Simulation summary

[r2SCAN meta-GGA] calcite-type ScBO3 (R-3c, no. 167): hole self-trapping energy = 0.73 eV, depth of the self-trapped hole's level = 1.97 eV
[PBEsol+DMFT at 600 K with a fixed double counting] VRh (Cmmm, no. 65), double counting: fixed, kelvin: 600: magnetic ions' share of the states at the poorer edge of the gap by DMFT, taken as 0 if there is no gap or a wide band sets it = 0.0 %
[DFT (PBE)] Ba3Ca2LaSi3 (P4/nmm, no. 129): calculated band gap = 0.00 eV
[PBEsol with Hubbard-I f levels] NpPd5Al2 (I4/mmm, no. 139): calculated gap in the Hubbard-I limit, where it is zero or a 4f level sets it = 0.0 eV